First-principles data

Al1 Mg2 Ni3 [R-3m] by DFT-r2SCAN → electron–phonon coupling constant λ 0.13, percentage of the electron-phonon coupling constant λ from the three lowest branches 24 %, superconducting critical temperature Tc 0.00 K, superconducting Tc from anisotropic theory 0.00 K, phonon-enhanced Sommerfeld coefficient 5.4 mJ/(K² mol of formula units), electronic density of states N(EF) for both spin directions 0.33 per eV per atom
Ca1 O5 Ti2 [Pbam], absolute temperature 600 K by DFT-r2SCAN → a-axis phonon thermal conductivity κph 1.6 W/m·K, b-axis lattice thermal conductivity 2.9 W/m·K, κL,c 2.3 W/m·K
Cs2 S3 Si1 [C2/m] by r2SCAN and r2SCAN+rVV10 → electronic dielectric constant 3.37, ionic contribution to the dielectric constant 3.31, refractive index n 1.84, birefringence Δn 0.127, reflectance in the transparent region below the gap 0.087, electronic polarizability volume 20.5 Å³ per formula unit
half-Heusler ScNiSb by DFT-r2SCAN → hole polaron binding energy (Fröhlich model) 5 meV, electron Fröhlich polaron binding energy 8 meV